DFT results

With r2SCAN+rVV10, we obtain for (001)-oriented tetragonal P4mm BaTiO3 sandwiched between SrO-terminated SrRuO3(001) (bottom) and Ir(001) (top), with the electrodes shorted (17 cation planes thick, ending in TiO2, cubic perovskite SrRuO3 and fcc Ir strained to fit the film, abrupt single-domain model, polarized away from the top interface, reached by spontaneous reversal from the opposite polarity, at the interface that the polarization points toward) (remark: not checked against measurements) an areal density of contacts from the film's Ti to the electrode's O of 6.4 per nm², a shortest length of contacts from the film's Ti to the electrode's O of 1.82 Å, a mean length of contacts from the film's Ti to the electrode's O of 1.82 Å, an areal density of contacts from the film's O to the electrode's Sr of 25.4 per nm², a shortest length of contacts from the film's O to the electrode's Sr of 2.83 Å and a mean length of contacts from the film's O to the electrode's Sr of 2.83 Å.